## SrCu6HgIn6O14 in R-3
HSE06 results
calculated density: 6.52 g/cm^3
energy above the convex hull of competing phases: 31 meV per atom

## Sc2HgB3 in R-3m
r2SCAN results
calculated density: 6.88 g/cm^3
energy of cohesion: 5.24 eV/atom
Fermi-level density of states: 0.51 per eV per atom

## Ti2SbTe2 in P63/mmc, #194
r2SCAN results
calculated density: 6.03 g/cm^3
energy above the convex hull of competing phases: 25 meV per atom
energy of cohesion: 4.00 eV/atom

## Cd4PtO6 in R-3c, #167
r2SCAN results
calculated density: 8.39 g/cm^3
energy above the convex hull of competing phases: 133 meV per atom
energy of cohesion: 3.45 eV/atom

## Ba3ScTi2O9 in Cmcm, #63
r2SCAN results
calculated density: 5.51 g/cm^3
energy of cohesion: 6.32 eV/atom

## Ca3SiO in R-3, #148
HSE06 results
calculated density: 2.34 g/cm^3
energy above the convex hull of competing phases: 328 meV per atom

## LiAgAl6 in Fm-3m
r2SCAN results
calculated density: 3.54 g/cm^3
energy above the convex hull of competing phases: 78 meV per atom
energy of cohesion: 3.26 eV/atom
Fermi-level density of states: 0.28 per eV per atom

## Ti6O2N in P-31m
r2SCAN results
calculated density: 5.08 g/cm^3
energy above the convex hull of competing phases: 23 meV per atom
energy of cohesion: 6.07 eV/atom
Fermi-level density of states: 0.67 per eV per atom

## MoAg55Al8 in P4/mmm, #123
revTPSS results
calculated density: 9.86 g/cm^3
Fermi-level density of states: 0.29 per eV per atom

## BaIr2B2 in I4/mmm, #139
r2SCAN+rVV10 results
calculated density: 10.30 g/cm^3
energy above the convex hull of competing phases: 15 meV per atom
energy of cohesion: 6.58 eV/atom
Fermi-level density of states: 0.23 per eV per atom

## Mn2FeGaAl2 in C2/m
r2SCAN results
calculated density: 5.88 g/cm^3
energy above the convex hull of competing phases: 9 meV per atom
energy of cohesion: 3.79 eV/atom
Fermi-level density of states: 0.45 per eV per atom

## Th2Ir2Pt4Ga in C2, #5
r2SCAN results
calculated density: 16.79 g/cm^3
energy above the convex hull of competing phases: 51 meV per atom
energy of cohesion: 6.69 eV/atom
Fermi-level density of states: 0.43 per eV per atom

## RbCr3O5 in C2/m, #12
r2SCAN results
calculated density: 5.10 g/cm^3
energy above the convex hull of competing phases: -28 meV per atom
energy of cohesion: 5.13 eV/atom

## LaPO4 in P21/c
r2SCAN results
calculated density: 5.03 g/cm^3
energy above the convex hull of competing phases: -179 meV per atom
energy of cohesion: 6.41 eV/atom
expt.: density = 5.08 g/cm³ (monazite, calculated from cell)

## Ni11Au6Si in P-3
r2SCAN results
calculated density: 13.09 g/cm^3
energy above the convex hull of competing phases: 98 meV per atom
energy of cohesion: 4.24 eV/atom
Fermi-level density of states: 0.71 per eV per atom

## Re5RuN2 in P2/m, #10
r2SCAN results
calculated density: 18.18 g/cm^3
energy of cohesion: 6.76 eV/atom
Fermi-level density of states: 0.41 per eV per atom

## Zr2BeAl3 in R-3m, #166
r2SCAN results
calculated density: 4.55 g/cm^3
energy above the convex hull of competing phases: 9 meV per atom
energy of cohesion: 4.84 eV/atom
Fermi-level density of states: 0.38 per eV per atom

## Lu4C3 in I-43d, #220
r2SCAN+rVV10 results
calculated density: 11.32 g/cm^3
energy above the convex hull of competing phases: -24 meV per atom
energy of cohesion: 6.47 eV/atom

## Na7Ga9S16 in P1, #1
r2SCAN+rVV10 results
calculated density: 3.16 g/cm^3
energy above the convex hull of competing phases: 30 meV per atom
energy of cohesion: 3.70 eV/atom

## Mn2GeC in P63/mmc
r2SCAN results
calculated density: 7.20 g/cm^3
energy above the convex hull of competing phases: 72 meV per atom
energy of cohesion: 4.56 eV/atom
Fermi-level density of states: 0.12 per eV per atom

## HfSiAs in P4/nmm
r2SCAN results
calculated density: 8.82 g/cm^3
energy above the convex hull of competing phases: 21 meV per atom
energy of cohesion: 5.38 eV/atom
Fermi-level density of states: 0.30 per eV per atom

## La2Te2S in Cmc21, #36
r2SCAN+rVV10 results
calculated density: 5.64 g/cm^3
energy above the convex hull of competing phases: 40 meV per atom
energy of cohesion: 5.36 eV/atom

## La5NiBi3 in P-62m, #189
r2SCAN results
calculated density: 8.13 g/cm^3
energy above the convex hull of competing phases: 53 meV per atom
energy of cohesion: 4.37 eV/atom
Fermi-level density of states: 0.81 per eV per atom

## Ta2WPt in P4/nmm, #129
r2SCAN results
calculated density: 18.33 g/cm^3
energy above the convex hull of competing phases: 51 meV per atom
energy of cohesion: 7.76 eV/atom
Fermi-level density of states: 0.73 per eV per atom